DFT results

[DFT-r2SCAN] monoclinic NbWAs₂P₂ (No. 8): shortest center-to-vertex distance in the Nb coordination polyhedron = 2.617 Å, longest center-to-vertex distance in the Nb coordination polyhedron = 3.324 Å
[DFT-r2SCAN] monoclinic Nb₂AsP (No. 9): shortest center-to-vertex distance in the Nb coordination polyhedron = 2.536 Å, longest center-to-vertex distance in the Nb coordination polyhedron = 2.637 Å